Simulation summary

| Formula | Symmetry | Case | Functional | Remark | Result |
|---|---|---|---|---|---|
| perovskite SrZrO3 | - | stress-free, space group Pnma | HSE06 on r²SCAN+rVV10 geometries | not checked against measurements | theoretical energy band gap 5.35 eV |
| InGaZnO4 (R3m) with Be on 6.25% of the Zn sites (7.7×10²⁰ cm⁻³) | - | crystal with Ga and Zn in separate layers, periodic array of neutral dopants, at the undoped r2SCAN lattice, no spin-orbit coupling | TASK on r²SCAN geometries | not checked against measurements | scattering potential of the dopant for conduction electrons (product of cell volume and r.m.s. matrix element, wave vector change 0.60 Å⁻¹, 1.09 eV from the band edge) 19 eV Å³ |
| carbon at the coincidence-lattice interface between the (111) face of Cu and the (0001) face of Ti | - | substituting for Cu on the interface plane, one solute atom per 0.66 nm², matched at 4:3 surface cells, rotated by 30°, Ti strained by -0.6% and -0.6% | DFT (r2SCAN) | not checked against measurements; an idealized interface, with no sites tried inside the Ti; a lower, rearranged form isn't counted; the solute relaxes over 1 Å off that site | solute binding energy relative to an interstitial site in bulk Cu, negative if bound -0.83 eV |
| reactant complex of the gas-phase ligand exchange Al(CH3CH(CH3)O)(CH3)2 + AlH3 → AlH(CH3)2 + AlH2(CH3CH(CH3)O) | - | S = 0 | ωB97X-D3(BJ) | - | ΔS with respect to the free reactants at 298 K and 1 bar -177.1 J/(mol K); aluminum–aluminum distance for the additional bond joining the two reactants 2.57 Å; MBO(Al–Al) for the extra bond between the two reactants 0.29; C–Al distance for the extra bond between the two reactants 2.11 Å; C-Al Mayer bond order (extra bond between the reactants) 0.64; net Hirshfeld charge on the first reactant moiety 0.07 e |
| the aqueous cleavage of the Si-O bond of Si(OH)3-OGe(OH)3 (a cluster model of SiGe's oxide) by water | - | 3 further explicit waters, in pure water, associative path | B3LYP-D4/C-PCM | this method missed its lab check | Gibbs free energy increase at 25 °C between the two points that define the ωB97M-V barrier 76.0 kJ/mol |
| Al + NCO dissociation channel of the isolated Al(NCO) molecule | - | - | CCSD(T)//ωB97X-D3(BJ) | not checked against measurements | D_0 5.29 eV |
| Ga2O3 in the amorphous phase | - | O atom (neighbours Ga at 1.81 Å (which has 4 O), Ga at 1.96 Å (5 O), Ga at 2.07 Å (4 O); 2.69 Å from the defect) at interstitial H (charge -1; as H on metal; nearest metals Ga at 1.5 Å, Ga at 2.9 Å, Ga at 2.9 Å, Ga at 3.0 Å and Ga at 3.3 Å) | LAK on r²SCAN geometries | such values missed their lab check; a learned potential made the glass; usually not the lowest form at this charge | ¹⁷O quadrupolar coupling constant C_Q -5.66 MHz; EFG asymmetry parameter η 0.78 |
| 4H-SiC | - | C vacancy adjacent to a B-on-Si substitution, 4H polytype, charge -1, on the C site with 4 Si at 1.88 to 1.90 Å and the Si site with 4 C at 1.88 to 1.89 Å, atom: Si with 3 C at 1.88 to 1.94 Å, 1.9 Å from the defect | r²SCAN ΔSCF | such values missed their lab check; the frozen core may make Si's shifts 10 to 20% too large | Si 2p core-level shift relative to the same site in the perfect crystal -1.65 eV; Si 2p binding energy minus its site-averaged value in the defect-free lattice -1.63 eV; Si 2p BE shift due to initial-state effects, relative to the same lattice site in the pristine bulk -1.11 eV; core-hole screening component of the silicon 2p XPS chemical shift vs. the same crystallographic site in the defect-free crystal -0.54 eV |
| diamond cubic Si | Fd-3m | S on Si's site, charge +1, spin 1/2, about C3v symmetry, nucleus: Si with 4 Si at 2.35 to 2.37 Å, 2.35 Å from the atom with the most spin, mean of 9 alike | hybrid DFT (HSE06) | - | ∫(ρ↑ − ρ↓) dV over the atom's Voronoi cell 0.009 electrons; s-projected spin magnetization within the atom's PAW sphere -0.001 electrons; local p-channel spin population (PAW-sphere projection) -0.002 electrons; integrated d spin density inside the atomic PAW sphere 0.002 electrons |
| bare Cu(111) | - | surface Cu atom (bonded to 9 Cu, and to C of the adsorbate; 0.1 Å above the adsorbate-free surface's top heavy atom; one of 3 alike) beside intact adsorbed CF, coverage 1.14 per nm² | r²SCAN on r²SCAN+rVV10 geometries | - | Q_Bader of Cu (ground state) 0.12 e; final-state Bader charge of Cu, including the core-hole charge 0.57 e |
| amorphous Ta2O5 with 4.7 OH per 100 Å² of surface | - | reaction MoCl5 → MoCl4* + Cl* at a full inhibitor layer of acetylacetone (enol) (bound by Hacac + OH* → C5H7O2* + H2O; 3.1 per nm²), 1.27 nm² surface unit cell | r²SCAN+rVV10 | not checked against measurements; a product has no bond to the surface, and might desorb; a surface atom is drawn up, over an unknown barrier; one patch of a glass that a learned potential made; other bonds change too; the slab has a lower form | ΔEr for forming the adsorbed products from the non-interacting reactants -2.48 eV |
| interstitial O in amorphous In-Ga-Zn oxide (In:Ga:Zn = 3:2:1) | - | at a site where it rests at charge 0 as a peroxide ion, with O bonded to Ga at 1.93 Å, In at 2.28 Å, and O bonded to In at 2.25 Å | hybrid DFT (HSE06) | a learned potential made the glass; not checked against measurements, and a related check on crystals missed; a single hole may be bound too weakly; one site in one model; includes a lasting rearrangement of the glass; a lower form of another sort isn't counted | effective Hubbard correlation energy U of the defect -1.91 eV |
| an adlayer of CO on Sc/Si-terminated ScSi(010) (axes c < a < b) | - | 1.16 nm² cell | harmonic free energies on optB88-vdW//rev-vdW-DF2 | not checked against measurements; rough, and ignores reactions | θeq(200 °C, 10 Pa CO) 3.4 per nm²; θeq(300 °C, 10 Pa CO) 3.4 per nm²; θeq(400 °C, 10 Pa CO) 3.4 per nm² |
| splitting of Al(CH2CHCH2)(CH3)* into Al(CH2CHCH2)* + CH3* on the mixed aluminum/cobalt-terminated CoAl(110) surface | - | - | harmonic transition-state theory on RPBE//rev-vdW-DF2 | - | log10 kf(200 °C) in s⁻¹ 0.3; log10 kf(300 °C) in s⁻¹ 2.2; log10 kf(400 °C) in s⁻¹ 3.5; log10 of the reverse reaction rate per site in s⁻¹ at unit coverages and 300 °C 6.2 |
| reduced-density amorphous InGaZnO4 (ρ = 5.53 g cm⁻³) | - | O atom (bonded to 2 In and 1 Zn; 3.47 Å from the defect) at an O vacancy (charge +2; the missing O was bonded to 3 In; nearest metals In at 2.3 Å, In at 2.4 Å, In at 3.0 Å, Ga at 3.5 Å and In at 3.6 Å) | DFT (r2SCAN) | not checked against measurements; a learned potential made the glass; includes a lasting rearrangement of the glass; without the cell's charged background, about 0.2 eV higher per unit of positive charge; with the core hole its sign may differ | O 1s XPS binding energy shift (initial-state approximation) referenced to the mean of all O sites in the defect-free film -0.10 eV; O 1s binding energy shift without final-state effects, relative to the same atom in the absence of the defect 0.13 eV |
| gas-phase bond fission of CH2I2 yielding CH2I + I | - | - | B2GP-PLYP-D3(BJ)//ωB97X-D3(BJ) | not checked against measurements | D_0 2.13 eV |
| hydrogen interstitial (H_i) in amorphous In2O3 | - | average over sites | DFT (r2SCAN) | a learned potential made the glass; not checked against measurements; leaves out levels buried in the valence band, so may be too shallow; some of its traps are shallow in r2SCAN, and may ionise in a larger cell | filled Kohn-Sham defect level relative to the conduction band minimum (charge -1, as a hydroxyl beside two trapped electrons) -0.05 eV |
| dissociation of adsorbed CHNH2 into adsorbed CNH2 and H on Ru(10-15) | - | - | harmonic transition-state theory on optB88-vdW//rev-vdW-DF2 | the same calculation in rev-vdW-DF2 missed its lab check on barriers | log10 kf(200 °C) in s⁻¹ 10.4; log10 kf(300 °C) in s⁻¹ 10.8; log10 kf(400 °C) in s⁻¹ 11.2; log10 of the reverse reaction rate per site in s⁻¹ at unit coverages and 300 °C 5.4 |
| P21/c ZrO2 with 6.25% of the cations replaced by Lu and 6.25% by Nb | - | fully relaxed Zr28Lu2Nb2O64 supercell, one special quasi-random structure | DFT (PBEsol) | - | ⟨ε^S⟩, static relative permittivity 21.3; smallest principal static relative permittivity, strain-clamped 17.2; median principal value of the static relative permittivity tensor, constant strain 22.4; maximum principal static dielectric constant, strain-clamped 24.4 |
| Ir on Ru's site in amorphous Ru50Zr50 | - | mean over sites | DFT (r2SCAN) | not checked against measurements; a learned potential made the glass; sites were chosen for an easy hop of the host's atom | binding energy to a neighboring Ru vacancy (positive = attractive) 0.03 eV; barrier to jump into a neighbouring Ru vacancy 1.14 eV |
| gas-phase formation of Al(NH2NH)(C2H5)2 and C2H6 from Al(C2H5)3 and N2H4 by protonolysis | - | - | PBE0-D3(BJ)//ωB97X-D3(BJ) | - | heat of reaction ΔH at 298 K -108.8 kJ/mol |
| gas-phase reaction Y(vinyl)3 → YH(vinyl)2 + C2H2 | - | - | CCSD(T)//PBE0-D3(BJ) | not checked against measurements; the saddle lies below the separated products | single-step barrier height in enthalpy at 298 K 147.2 kJ/mol |
| Co(acac)2 adsorbed on Si-terminated CoSi2(111) precovered with 16.1 Si per nm² | - | 1.49 nm² cell, acac: acetylacetonate | rev-vdW-DF2 | this method missed its lab check on clean surfaces | binding energy to the surface (negative if bound) -1.97 eV; weakening of adsorption relative to the clean surface (positive if weaker) 0.01 eV |
| the gas-phase dissociative ionization e⁻ + IrBr(CO)3 → Ir(CO)3⁺ + Br + 2 e⁻ | - | - | CCSD(T)//ωB97X-D3(BJ) | not checked against measurements | thermodynamic threshold energy at 0 K 11.14 eV |
| Rh | Fm-3m, cubic | pure shear stress on the (111) plane in the [11-2] direction | RPBE | not checked against measurements | engineering shear strain at peak shear stress 15.2 % |
| one adsorbed Ti atom on an Pt(111) substrate | - | - | r²SCAN+rVV10 | this method missed its lab check on barriers; the program warned about an electronic state | surface migration energy by the hopping mechanism, easiest direction 0.244 eV |
| bare NiSi(010), in the setting Pnma, whose b is the shortest axis | - | surface Si atom (bonded to 4 Ni and Si, and to O of the adsorbate; 0.1 Å above the adsorbate-free surface's top heavy atom; one of 2 alike) beside reacted CF3COOH (split into OH (on Si) and C2F3O (on Ni and Si)), coverage 0.89 per nm² | r²SCAN on r²SCAN+rVV10 geometries | the thin slab distorts; the surface is metastable, as it has a lower form; other products may be lower | Q_Bader of Si (ground state) 1.24 e; final-state Bader charge of Si, including the core-hole charge 0.55 e |
| cluster of 6 Mn atoms on the bare GaN(10-10) surface | - | lowest-energy non-flat-lying structure | r²SCAN+rVV10 | - | shortest Mn-Mn distance in the cluster 2.65 Å; min. distance to a surface nitrogen atom 2.03 Å; cluster net charge from Bader analysis 2.98 e; net Hirshfeld spin moment of the cluster 9.6 μ_B; adhesion energy relative to the free cluster frozen in its supported geometry (positive = bound) 10.74 eV |
| hexagonal GeO2 | - | B-on-Ge substitution, charge +1, spin 1, about C1 symmetry, nucleus: O with 1 B at 1.56 Å and 1 Ge at 1.90 Å, with the most spin | PBEsol on HSE06 geometries | a lower, rearranged state exists | a_iso(¹⁷O) -10.1 MHz; axial component of the ¹⁷O hyperfine tensor, (A∥ − A_iso)/2 -39.3 MHz; ∫(ρ↑ − ρ↓) dV over the atom's Voronoi cell 0.630 electrons |
| TiN | Fm-3m, cubic | V on Ti's site at the top of the slip by 1/2[1-10] on (110) | DFT (r2SCAN) | - | local magnetic moment on V in the site adjacent to the fault plane 1.19 μ_B; local magnetic moment on V in the bulk-like region away from the fault 1.53 μ_B |
| zinc-blende InP | - | Sb-on-In substitution, neutral charge state, defect density 1×10²⁰ cm⁻³ | PBEsol (partly with r²SCAN force constants) + T-matrix and Boltzmann transport | the same calculation in r2SCAN missed its lab check; from a small supercell, whose images affect the defect strongly; the force constants are rough | ⟨τph-def⁻¹⟩ at 0.5 THz 1.0 ns⁻¹; ⟨τph-def⁻¹⟩ at 1 THz 58 ns⁻¹; ⟨τph-def⁻¹⟩ at 1.5 THz 120 ns⁻¹; ⟨τph-def⁻¹⟩ at 2 THz 41 ns⁻¹; ⟨τph-def⁻¹⟩ at 3 THz 4.0 ns⁻¹ |
| amorphous Si3N4 with surface densities of 4.3 NH2 and 4.3 NH per nm² | - | reaction N-H* + Ru(EtCp)2 → N-Ru(EtCp)* + EtCpH (Ru(EtCp)2 = bis(ethylcyclopentadienyl)ruthenium) at a full inhibitor layer of trichloro(propyl)silane (bound by Si(nPr)Cl3 + H* → SiC3H7Cl2* + HCl; 2.6 per nm²), 1.16 nm² slab cell, gas phase at 10 Pa | transition-state theory on rev-vdW-DF2//r²SCAN+rVV10 | not checked against measurements; a higher saddle may lie on the way; its edge-sharing tetrahedra may be unusually reactive; one patch of a glass that a learned potential made; the slab has a lower form; with estimated vibrations | log10(net TOF / s⁻¹) at 150 °C, without competing reactions -40.6; log10(net TOF / s⁻¹) at 250 °C, without competing reactions -33.1; log10(net TOF / s⁻¹) at 350 °C, without competing reactions -28.0 |